Simulation summary

Compound & Space group & System & Method & Remark & Result \\
\hline
Y5Ir2 & C2/c & (001) surface, 7.1 Å film & DFT (r2SCAN) & - & work function 3.10 eV \\
ZrNb₃Al₂C₂ & P3m1 & - & hybrid DFT (HSE06) & doubtful: it includes the strain energy of another functional's geometry & formation energy -0.70 eV/atom \\
ordered In₀.₇₅Ga₀.₂₅P₀.₅Sb₀.₅ & P3m1 & tin dopant on an indium site (next to 3 P and 1 Sb), 16.7% Sn & DFT (LDA) & doubtful & net spin moment of the cell 0.059 μB; largest spin moment on one atom 0.015 μB \\
MgTiN₂ & R3̄m & - & HISS & - & calculated smallest direct gap 3.164 eV \\
TiCoAgAl & P4mm & (110) face, 8.0 Å film & DFT (PBEsol) & - & density of states within about 0.2 eV of the Fermi level 0.749 states/eV per atom \\
Ni₆InSb & P6̄m2 & neutral interstitial hydrogen atom, 24-atom cell, from the pure elements & DFT (LDA) & doubtful: it includes the strain energy of another functional's geometry & formation energy -0.70 eV \\
PtSnSe & Pca2₁ & (100) face, 6.3 Å film & optB88-vdW & - & ionization energy 4.63 eV \\
InRhO₃ & Pnma & (100) face, 8.1 Å film & HISS & - & electron affinity 4.11 eV \\
Ag₂Cr₃TaS₈ & P2/m & neutral interstitial hydrogen atom, 28-atom cell & PBEsol+U & not the ground state & net spin moment of the cell 19 μB; largest spin moment on one atom 3.260 μB \\
Zr₂MoSi₆ & C222 & (001) face, 6.7 Å film & DFT (PBEsol) & - & surface energy 1.87 J/m2 \\
In₃Sn & P4/mmm & neutral tin vacancy, 32-atom cell & hybrid DFT (HSE06) & doubtful & density of states within about 0.4 eV of the Fermi level 0.433 states/eV per atom \\
ScRhCu4 & F-43m & Hf substituting for Sc, 1 in 4 & rev-vdW-DF2 & - & density of states within about 0.4 eV of the Fermi level 0.626 states/eV per atom \\
perovskite KVF₃ & - & - & hybrid DFT (HSE06) & not the ground state & calculated widest gap near the Fermi level 3.067 eV; calculated gap between filled and empty levels 3.067 eV; largest spin moment on one atom 2.430 μB \\
Ca₄ZnSn₂ & R3̄m & neutral interstitial hydrogen atom, 28-atom cell, from the pure elements & DFT (r2SCAN) & - & formation energy 0.37 eV \\
ordered CdSe₀.₄Te₀.₆ & Cm & iodine dopant on a selenium site, 1 in 6 & r2SCAN+SOC & doubtful: it includes the strain energy of another functional's geometry & substitution energy 1.19 eV \\
TaFeB₄ & P6/mmm & (112̄0) face, 6.2 Å film & DFT (PBEsol) & - & net magnetic moment 0.16 μB/atom \\
Sr₅Ga₉ & C2/m & neutral gallium vacancy (3-fold site), 42-atom cell & hybrid DFT (HSE06) & - & density of states within about 0.4 eV of the Fermi level 0.354 states/eV per atom \\
KTl₂AgH₄ & Imm2 & - & hybrid DFT (HSE06) & - & mean distance from K to its 3 nearest neighbours 2.807 Å \\
stannite-type Cu₂ZnGeS₄ & - & niobium dopant on a zinc site, 1 in 5 & MACE-MPA-0 (machine-learned potential) & - & substitution energy 0.69 eV \\
MgPt₆Al & P4/mmm & - & MS-PBEl & - & density of states within about 0.4 eV of the Fermi level 0.634 states/eV per atom \\
Ta2Mo3Fe & R-3m & - & SevenNet-0 (machine-learned potential) & - & formation energy -0.14 eV/atom \\
LaIr₂GeP & P4/nmm & (100) face, 8.3 Å film & MS0 & doubtful: it includes the strain energy of another functional's geometry & surface energy 1.24 J/m2 \\
Bi₂O₂Se & I4/mmm & tellurium dopant on a selenium site, 1 in 5 & DFT (PBEsol) & - & substitution energy 0.51 eV \\
Pd₃Cu₇ & C2/m & (100) face, 6.4 Å film & HISS & doubtful & work function 4.27 eV \\
CaAg₄Al₆ & P6̄m2 & - & vdW-DF2 & - & density of states within about 0.4 eV of the Fermi level 0.349 states/eV per atom \\
ordered Mg₂Sn₀.₅Ge₀.₅O₄ & Cm & - & rigid-ion Morse (force field) & - & volume 10.2 Å³/atom \\
YNi3Si2 & P63/mmc & La substituting for Y, 25% La & DFT (r2SCAN) & - & density of states within about 0.4 eV of the Fermi level 0.556 states/eV per atom \\
GaAlGe & F4̄3m & (110) face, 6.6 Å film & DFT (PBEsol) & - & work function 4.30 eV \\
TaFe₄Al₃ & P4/mmm & - & DFT (PBEsol) & - & transverse speed of sound in a polycrystal 3.797 km/s; elastic Debye temperature 546.6 K \\
Hf3Zr2C4N & R-3m & neutral C vacancy (next to 6 Hf), 30-atom cell, from the pure elements & rev-vdW-DF2 & doubtful: it includes the strain energy of another functional's geometry & formation energy 1.54 eV \\
C15 TaCr₂ & - & manganese dopant on a chromium site, 1 in 16 & MACE-MPA-0 (machine-learned potential) & - & substitution energy -0.25 eV \\
CaRh₃Ga₂ & P6/mmm & neutral gallium vacancy, 36-atom cell, from the pure elements & MACE-MPA-0 (machine-learned potential) & - & formation energy 2.73 eV \\